Computed values

Task: estimate the PW91 result for MgCd [P3m1].
Answer: density of states within about 0.4 eV of the Fermi level 0.376 states/eV per atom

Q: What does PBE+D3 give for beta-AuSe?
A: The density of states within about 0.4 eV of the Fermi level is 0.188 states/eV per atom.